First-principles data

NH3-promoted Si–O hydrolysis in water of Si(CH3)(OH)2-OSi(OH)3 (a cluster model of low-k organosilicate glass), 3 further explicit waters, etchant at 1 mol/L, associative path by r2SCAN-D4/SMD//B3LYP-D4 (remark: this method missed its lab check; the change with temperature is unreliable) -> log10 of the Eyring rate per bond in s⁻¹ (80 °C, 1 mol/L of etchant) 1.4
the aqueous oxidation of the Ga-P bond of Ga(OH)2(H2O)-PH2 (a cluster model of GaP) by H2O2, 1 further explicit water, etchant at 1 mol/L, multistep oxidation by DLPNO-CCSD(T)/CBS//B3LYP-D4 plus ωB97M-V/SMD solvation (remark: this method missed its lab check; the change with temperature is unreliable; B3LYP-D4 and ωB97M-V disagree, so the saddle may be misplaced; the metal has fewer neighbors than in many solids, so may react far more easily than its film; the metal may hold too few waters; ωB97M-V's barriers on metals are below measured ones) -> log10 of the Eyring rate per bond in s⁻¹ (80 °C, 1 mol/L of etchant) -1.3
aqueous reaction of OH⁻ and N(CH3)4⁺ with Si(NH2)F2-N(SiH3)2 (a model cluster for Si3N4) that breaks the Si–N bond, 3 further explicit waters, etchant at 1 mol/L, its parts already together, associative path by ωB97M-V/C-PCM//B3LYP-D4 (remark: this method missed its lab check; the change with temperature is unreliable; ωB97M-V's Si-N barriers are far below those from measured etch rates) -> log10 of the Eyring rate per bond in s⁻¹ (80 °C, 1 mol/L of preassociated etchant) 1.5
aqueous cleavage of the Si-H bond of Si(OSiH3)2(SiH3)-H (a cluster model of silicon's native oxide) by acid hydrolysis with H3O⁺, 3 further explicit waters, etchant at 1 mol/L, direct path with no adduct by r2SCAN-D4/SMD//B3LYP-D4 (remark: this method missed its lab check; the change with temperature is unreliable; probably too high, as the hydronium must stay beside the bond) -> log10 of the Eyring rate per bond in s⁻¹ (80 °C, 1 mol/L of etchant) -4.3, log10 of the Eyring rate per bond in s⁻¹ (160 °C, 1 mol/L of etchant) -2.9
HCl-assisted aqueous H2O2 oxidation of Si-H in the Si(SiH3)(OH)2-H model cluster of silicon, 3 further explicit waters, etchant at 1 mol/L, its parts already together, multistep oxidation by DLPNO-CCSD(T)/CBS//B3LYP-D4 plus ωB97M-V/SMD solvation (remark: this method missed its lab check; the change with temperature is unreliable) -> log10 of the Eyring rate per bond in s⁻¹ (80 °C, 1 mol/L of preassociated etchant) -4.1
TaO(OH)2–OTaO(OH)2 + H3O⁺(aq) (Ta–O acid hydrolysis, Ta2O5 cluster model), 2 further explicit waters, etchant at 1 mol/L, hydrolysis by PBE0-D3(BJ)/SMD//B3LYP-D4 (remark: this method missed its lab check; the change with temperature is unreliable; rough, as its top isn't a saddle; the metal has fewer neighbors than in many solids, so may react far more easily than its film; the metal may hold too few waters; ωB97M-V's barriers on metals are below measured ones; forms with a further bridge, which can be much lower, were left out) -> log10 of the Eyring rate per bond in s⁻¹ (80 °C, 1 mol/L of etchant) 5.7, log10 of the Eyring rate per bond in s⁻¹ (160 °C, 1 mol/L of etchant) 7.0
the aqueous cleavage of the Si-O bond of Si(CH3)(OH)2-OSiH3 (a cluster model of a low-k organosilicate) by HF, 1 further explicit water, etchant at 1 mol/L, associative path by DLPNO-CCSD(T)/CBS//B3LYP-D4 plus ωB97M-V/SMD solvation (remark: this method missed its lab check; the change with temperature is unreliable) -> log10 of the Eyring rate per bond in s⁻¹ (80 °C, 1 mol/L of etchant) -2.5
the aqueous cleavage of the Si-As bond of SiH2(OH)-AsH2 (a cluster model of arsenic-doped silicon) by HF2⁻ with NH4⁺, 3 further explicit waters, etchant at 1 mol/L, its parts already together, associative path by r2SCAN-D4/SMD//B3LYP-D4 (remark: this method missed its lab check; the change with temperature is unreliable) -> log10 of the Eyring rate per bond in s⁻¹ (80 °C, 1 mol/L of preassociated etchant) 4.8
aqueous cleavage of the Si-O bond of Si-OH at a corner of the cube Si8O12, whose other corners bear H (a cluster model of SiO2) by water, 3 further explicit waters, in pure water, associative path by r2SCAN-D4/SMD//B3LYP-D4 (remark: this method missed its lab check; the change with temperature is unreliable) -> log10 of the Eyring rate per bond in s⁻¹ (80 °C, in pure water) -1.0, log10 of the Eyring rate per bond in s⁻¹ (160 °C, in pure water) -0.2
cleavage of the Si–O bond in the cluster model Si(NH2)2(OH)–OSiH3 of silicon oxynitride by HF2⁻ and NH4⁺ in water, 3 further explicit waters, etchant at 1 mol/L, its parts already together, associative path by PBE0-D3(BJ)/SMD//B3LYP-D4 (remark: this method missed its lab check; the change with temperature is unreliable; probably overstates the barrier, as another protonated group would leave first) -> log10 of the Eyring rate per bond in s⁻¹ (80 °C, 1 mol/L of preassociated etchant) 0.7
OH⁻-mediated Si–Si scission of SiH3-SiH3 (a cluster representing silicon) in aqueous medium, 6 further explicit waters, etchant at 1 mol/L, associative path by ωB97M-V/C-PCM//B3LYP-D4 (remark: this method missed its lab check; the change with temperature is unreliable) -> log10 of the Eyring rate per bond in s⁻¹ (80 °C, 1 mol/L of etchant) 4.6
B-O bond cleavage in BF2-OSi(OH)3 (a borosilicate glass cluster model) by H3PO4 with H3O⁺ in aqueous solution, 3 further explicit waters, etchant at 1 mol/L, its parts already together, associative path by LC-ωPBE-D3(BJ)/SMD//B3LYP-D4 (remark: this method missed its lab check; the change with temperature is unreliable) -> log10 of the Eyring rate per bond in s⁻¹ (80 °C, 1 mol/L of preassociated etchant) 4.7, log10 of the Eyring rate per bond in s⁻¹ (160 °C, 1 mol/L of preassociated etchant) 4.4
H2O2-mediated oxidation of the Si–Si bond of Si(OH)3-Si(SiH3)(GeH3)2 (a molecular model of SiGe) in water, 3 further explicit waters, etchant at 1 mol/L, multistep oxidation by r2SCAN-D4/SMD//B3LYP-D4 (remark: this method missed its lab check; the change with temperature is unreliable) -> log10 of the Eyring rate per bond in s⁻¹ (80 °C, 1 mol/L of etchant) 2.9
reaction in water of the HF2⁻ anion with the silicon nitride model compound Si(OH)3-NHSi(NH2)3 to break the Si–N bond, 3 further explicit waters, etchant at 1 mol/L, associative path by PBE0-D3(BJ)/SMD//B3LYP-D4 (remark: this method missed its lab check; the change with temperature is unreliable; ωB97M-V's Si-N barriers are far below those from measured etch rates) -> log10 of the Eyring rate per bond in s⁻¹ (80 °C, 1 mol/L of etchant) 2.7
Si–Si backbond rupture by OH⁻ in an aqueous medium at a Si(111) site modeled as a SiH-Si corner of a Si10 cage with H termination, 3 further explicit waters, etchant at 1 mol/L, associative path by r2SCAN-D4/SMD//B3LYP-D4 (remark: this method missed its lab check; the change with temperature is unreliable) -> log10 of the Eyring rate per bond in s⁻¹ (80 °C, 1 mol/L of etchant) 3.0
aqueous-phase Si-H cleavage reaction between HF and the SiH(SiH3)2-H cluster representing silicon, 1 further explicit water, etchant at 1 mol/L, direct path with no adduct by r2SCAN-D4/SMD//B3LYP-D4 (remark: this method missed its lab check; the change with temperature is unreliable) -> log10 of the Eyring rate per bond in s⁻¹ (80 °C, 1 mol/L of etchant) -7.9
aqueous cleavage of the Si-O bond of Si(OH)3-OAl(OH)3⁻ (a cluster model of a silicate of Al) by water (helped by H3PO4), 3 further explicit waters, etchant at 1 mol/L, associative path by ωB97M-V/SMD//B3LYP-D4 (remark: this method missed its lab check; the metal has fewer neighbors than in many solids, so may react far more easily than its film; the metal may hold too few waters; forms with a further bridge, which can be much lower, were left out) -> log10 of the Eyring rate per bond in s⁻¹ (25 °C, 1 mol/L of etchant) 0.0
aqueous cleavage of the Ga-O bond of Ga(OH)2(H2O)-OIn(OH)2(H2O) (a cluster model of an oxide of In, Ga, Zn or Sn, such as IGZO or ITO) by oxalic acid, 3 further explicit waters, etchant at 1 mol/L, a path on which the metal first binds the new group by ωB97M-V/C-PCM//B3LYP-D4 (remark: this method missed its lab check; the change with temperature is unreliable; the metal has fewer neighbors than in many solids, so may react far more easily than its film; the metal may hold too few waters; ωB97M-V's barriers on metals are below measured ones; forms with a further bridge, which can be much lower, were left out) -> log10 of the Eyring rate per bond in s⁻¹ (80 °C, 1 mol/L of etchant) 5.5
the aqueous cleavage of the Si-Si bond of SiF3-SiH2SiH3 (a cluster model of silicon) by F⁻, 3 further explicit waters, etchant at 1 mol/L, associative path by r2SCAN-D4/SMD//B3LYP-D4 (remark: this method missed its lab check; the change with temperature is unreliable) -> log10 of the Eyring rate per bond in s⁻¹ (80 °C, 1 mol/L of etchant) 3.4
wet-etch reaction in which aqueous HF2⁻ breaks the Si-Si bond of silicon modeled as a Si(OH)3-Si(SiH3)3 cluster, 3 further explicit waters, etchant at 1 mol/L, associative path by ωB97M-V/C-PCM//B3LYP-D4 (remark: this method missed its lab check; the change with temperature is unreliable) -> log10 of the Eyring rate per bond in s⁻¹ (80 °C, 1 mol/L of etchant) 4.0
Si(OH)F2-CH2SiH3 Si-C bond oxidation by the anion HO2⁻ in aqueous solution, cluster model of SiC or SiCO, 3 further explicit waters, etchant at 1 mol/L, multistep oxidation by r2SCAN-D4/SMD//B3LYP-D4 (remark: this method missed its lab check; the change with temperature is unreliable; B3LYP-D4 and ωB97M-V disagree, so the saddle may be misplaced) -> log10 of the Eyring rate per bond in s⁻¹ (80 °C, 1 mol/L of etchant) 4.6
aqueous-phase scission of the scandium–oxygen bond in ScCl2(H2O)-OSc(OH)2(H2O) (a molecular model for Sc2O3) by HCl, 3 further explicit waters, etchant at 1 mol/L, its parts already together, a path on which the metal first binds the new group by PBE0-D3(BJ)/SMD//B3LYP-D4 (remark: this method missed its lab check; the change with temperature is unreliable; the metal has fewer neighbors than in many solids, so may react far more easily than its film; the metal may hold too few waters; ωB97M-V's barriers on metals are below measured ones; forms with a further bridge, which can be much lower, were left out) -> log10 of the Eyring rate per bond in s⁻¹ (80 °C, 1 mol/L of preassociated etchant) 5.1